Computed values

Within PET-OMat-S (machine-learned potential), GeSi₃ (P4̄m2) is found to have a volume of 21.1 Å³ per atom.
Within r2SCAN+SOC, Al₃Nb₂Zn(101̄0) (P6₃/mmc) (8.9 Å film) is found to have a surface energy of 2.02 J/m².
A neutral Ba interstitial in Ba2CaAu3Sn4 (P-4m2) (30-atom cell, from the pure elements) was studied in WC (remark: doubtful: it includes the strain energy of another functional's geometry), where its formation energy equals 0.61 eV.
I₂PdTe (P2₁/m) was studied in optB88-vdW (remark: doubtful: this method may have relaxed the cell to another structure than the given one), where its density of states within about 0.2 eV of the Fermi level equals 0.108 states/eV per atom.
Within LDA, BCRu (Amm2) (remark: doubtful: the cell and its end members may not have kept one structure) is found to have an energy of mixing from RuB2 and RuC2 in the Pmmn structure of 84.46 meV/atom.
Within r²SCAN, BiSe₂Ti (P6̄m2) is found to have a theoretical band gap of 0.00 eV.
Within r2SCAN+rVV10, neutral Mn on the Ga site in CuGa₂MnRh₂Ti₂ (P4̄m2) (32-atom cell) is found to have a density of states within about 0.4 eV of the Fermi level of 0.396 states/eV per atom, a spin polarisation near the Fermi level of 7.17 %, a net spin moment of the cell of 4.316 μB and a largest spin moment on one atom of 3.897 μB.
S₅Se₃ (P1) was studied in PBEsol+D3 (remark: doubtful), where its hole mass (harmonic mean over directions) equals 0.905 m_e.
Within HSEsol, the (010) surface of Ba2SeTe (Pmmn) (10.2 Å film) is found to have a theoretical smallest direct gap of 2.377 eV.
W replacing vanadium in RhV (P4/mmm) (1 in 16) was studied in optB88-vdW, where its density of states within about 0.4 eV of the Fermi level equals 1.066 states/eV per atom.
Within HSE, Ge replacing Sn in As₂Sn₂Sr (R3̄m) (1 in 14) is found to have a theoretical widest gap near the Fermi level of 0.255 eV and a theoretical gap between filled and empty levels of 0.255 eV.
A neutral F-site vacancy in Ca₅F₂N₄Nb (Amm2) (36-atom cell) was studied in LDA, where its density of states within about 0.4 eV of the Fermi level equals 0.133 states/eV per atom.
Within HISS, CrN₅Ti₄(001) (I4/mmm) (10.4 Å film) (remark: not the ground state) is found to have a work function of 2.41 eV.
ZrTiSSe3 (P1) was studied in rVV10, where its density of states within about 0.4 eV of the Fermi level equals 0.248 states/eV per atom.
Within HISS, a neutral Rh-site vacancy (13-fold site) in Hf₂Rh₃Y (P4/mmm) (24-atom cell) is found to have a density of states within about 0.4 eV of the Fermi level of 0.481 states/eV per atom.
Within r2SCAN+D3(BJ), neutral S on the Mo site (site 1 of 3) in Mo₃S₅Se₃V (P3m1) (36-atom cell, from the pure elements) is found to have a formation energy of 6.16 eV.
Ce substituting for Th in a sheet of Th2S2SeH2 (25% Ce) was studied in HISS (remark: doubtful), where its electron affinity equals 5.93 eV.
Al₅Ni₄Ru(101) (P4/mmm) (11.4 Å film) was studied in OFR2, where its work function equals 4.35 eV.
LaAg8Te6 (R-3) was studied in GGA-PBEsol (remark: without LO-TO splitting), where its highest zone-center phonon frequency equals 161 cm⁻¹.
Within HSE, a neutral O vacancy in Ba2TlNbO6 (R-3) (30-atom cell, from the pure elements) (remark: doubtful: it includes the strain energy of another functional's geometry) is found to have a formation energy of 2.17 eV.
Within r²SCAN, S₃Se₂Te₂Zn₇ (Imm2) is found to have a mean electron effective mass of 0.15 electron masses.
Co₃Mn(0001) (R3̄m) (15.8 Å film) was studied in r²SCAN, where its theoretical band gap equals 0.00 eV.
A neutral La vacancy in LaRhPd2Al4 (R-3m) (32-atom cell, from the pure elements) was studied in r²SCAN, where its formation energy equals 3.58 eV.
Ag₃Cu₃NiZn (Amm2) was studied in WC, where its density of states within about 0.4 eV of the Fermi level equals 0.379 states/eV per atom.